Mg1 O1 in Fm3̄m, Rh_Mg, lowest formation energy configuration for each q
functional: DD-r2SCAN
remark: not checked against measurements
relaxation volume (charge state -1, electron reservoir at the VBM): 9.3 Å^3
Ω_rel for q = -1 with EF at the conduction-band minimum: -1.1 Å^3

amorphous In-Ga-O with In:Ga = 2:1, In atom (bonded to 6 O; to 7 O without the defect; 2.43 Å from the defect) at an O vacancy holding one H (charge +1; as H on metal; the missing O was bonded to 2 In and 2 Ga; nearest metals Ga at 1.8 Å, In at 2.2 Å, Ga at 2.3 Å, In at 2.4 Å and Ga at 3.4 Å)
functional: r²SCAN
remark: not checked against measurements; a learned potential made the glass; the structure isn't a minimum in HSE06; without the cell's charged background, about 0.2 eV higher per unit of positive charge; with the core hole its sign may differ
ΔEB(In 1s, initial state) with respect to the pristine-film In average: 0.58 eV
initial-state contribution to the In 1s binding energy shift, referenced to the same atom with no defect present: 0.30 eV

4H-SiC, defect pair of P substituting for C and vanadium substituting for Si, 4H polytype, charge 0, C3v symmetry, atom: the defect's P, with 3 Si and 1 V as neighbours
functional: r²SCAN
Einstein frequency along the stiffest axis (all other atoms fixed): 460 cm^-1
Einstein-oscillator wavenumber ν̃_E for one atom vibrating along its second-stiffest axis in an otherwise rigid lattice: 458 cm^-1
single-atom vibrational frequency in the softest direction with all other atoms frozen: 442 cm^-1

amorphous HfO2 on amorphous InGaZn4O7, O atom (bonded to 1 H at 0.99 Å, 1 Zn at 2.05 Å and 1 In at 2.15 Å; bonded to the added H; 3.4 Å into the amorphous InGaZn4O7 from the interface) at an O vacancy with added NH (charge +6; 1.6 Å into the amorphous InGaZn4O7 from the interface) in a stack
functional: HSE06 ΔSCF
remark: atoms' shifts narrowly missed their lab check; one small model of the interface; includes a wider rearrangement of the stack; an unsure alignment; atoms move off their sites; the passivant doesn't stay bonded at the defect
O 1s chemical shift relative to the same atom in the absence of the defect: 1.27 eV

Hf1 O4 Zr1 in Pc, Y_Zr–Hᵢ complex, total spin moment of 1 μB in the -1 charge state and 0 μB in the -2 charge state, with a metastable structure in the -1 charge state
functional: DD-r2SCAN
remark: one charge is never the lowest (negative U); the host also self-traps holes; such values missed their lab check
vertical photoluminescence energy for hole capture at charge -2: 0.94 eV
vertical hole photoionization energy of the defect in charge state -1: 5.36 eV

bare Si0.5Ge0.5(100), with buckled dimers (p(2×2)), C atom (in C8H13Pt; bonded to 3 C) of reacted Pt(MeCp)Me3 (split into C8H13Pt (on Ge and Si) and CH3 (on Si)), coverage 0.82 per nm²
functional: PBEsol ΔSCF on r2SCAN+rVV10 geometries
remark: its lab check passed, but had no case like this; one random arrangement of the alloy; other products may be lower; less sure, as electrons probably drifted into a level that the hole pulls down
C 1s core-level binding energy (CLBE, from the surface's pre-adsorption vacuum level, aligned to one measured peak): 289.59 eV

a regular Al-O bond near the interface of Al2O3 on 4H-SiC(0001), 1.3 Å into the amorphous Al2O3 from interface 1, the Si face, (0001), of 4H-SiC against Al2O3, total charge 0, reaction: Al-O + H2O → Al-OH + H-O
functional: RPBE
remark: one path at one site in one model; an end point may not be fully relaxed; not checked against measurements
initial-state energy, EIS, with the lone neutral site and H₂O in the gas phase as the energy zero: 0.57 eV
final-state energy relative to the isolated neutral site and gas-phase H₂O: 1.37 eV

amorphous oxide with a metal composition of In:Ga:Zn = 3:1:1, O atom (bonded to 3 In; 3.58 Å from the defect) at an O vacancy (charge +2; the missing O was bonded to 3 In and 1 Zn; nearest metals Zn at 2.1 Å, In at 2.3 Å, In at 2.4 Å, In at 2.6 Å and Ga at 3.8 Å)
functional: r²SCAN
remark: such values missed their lab check; a learned potential made the glass
nuclear quadrupole coupling constant C_Q of ¹⁷O: 5.39 MHz
quadrupolar asymmetry parameter ηQ: 0.32

C1 W1 in P6̄m2, vacancy-mediated Cd diffusion, at a C lattice site with a paired C vacancy, rich limits bounded by the pure elements or by spontaneously forming vacancies, no competing compounds included
functional: optB86b-vdW on r2SCAN geometries
remark: the same calculation in r2SCAN missed its lab check; an upper bound; diffusion in real samples may be far faster
activation energy of diffusion with equilibrium vacancies, W-rich: 4.56 eV
activation energy of diffusion with equilibrium vacancies, C-rich: 5.06 eV

decomposition of surface-bound CH₃OH to surface-bound CH₂OH and H on Ru(0001) with 2.9 coadsorbed CH₂CHCH₂ per nm², A = 1.02 nm²
functional: r2SCAN+rVV10//rev-vdW-DF2
remark: the same calculation in rev-vdW-DF2 missed its lab check on clean surfaces' barriers
activation energy from the adsorbed reactant: 0.72 eV
Ea,rev (from separately adsorbed products): 1.20 eV

amorphous oxide with a metal composition of In:Ga:Zn = 2:1:2, Ga atom (bonded to 4 O at 1.81 to 1.86 Å), non-defective cell, melt-quench realization 6
functional: r²SCAN
remark: such values missed their lab check; a learned potential made the glass
C_Q(⁷¹Ga): -12.0 MHz
quadrupolar asymmetry parameter ηQ: 0.33

bare Pd(111), ordered monolayer of the carboxylic acid C11H5F17O2 (R-COOH → RCOO* + ½ H2, R = 1H,1H,2H,2H-perfluorodecyl), 2.54 molecules per nm², 1 per cell
functional: optB88-vdW on rev-vdW-DF2 geometries
remark: not checked against measurements; r2SCAN+rVV10's magnetism here may be an artefact; without spin, though the layer may be magnetic
ΔE_rxn per molecule (vs uncoated surface + gas, negative if favourable): -1.43 eV